With DFT-r2SCAN, we obtain for BaSn2Te3 (barium tin telluride) (#164) (P3m1 configuration, 17% heteroatomic pairs) an energy relative to the P-3m1 order with 33% unlike pairs of -12.64 meV/atom.
With SevenNet-0 (machine-learned potential), we obtain for Sr2MgTe3 (strontium magnesium telluride) (#164) (P3m1 configuration, 33% heteroatomic pairs) an energy relative to the P-3m1 order with 33% unlike pairs of -0.001 meV/atom.